Calculated properties

crystal & case & functional & remark & result \\
\hline
the gas-phase dissociative ionization e⁻ + Mo(C2H4)(CO) → Mo(CO) + C2H4⁺ + 2 e⁻ & - & B2GP-PLYP-D3(BJ)//ωB97X-D3(BJ) & not checked against measurements; a ground state's spin is unsure & thermochemical threshold Eth(0 K) 11.96 eV \\
a rearranged form of amorphous Al2O3 with F, after adsorbing 1.8 HF per nm² & 1.11 nm² cell & HSE06//r²SCAN+rVV10 & a rebuilt layer, which a real surface needn't reach; one patch of a glass that a learned potential made & change in vacuum level on surface modification, aligned to the potential in the slab interior -0.34 eV \\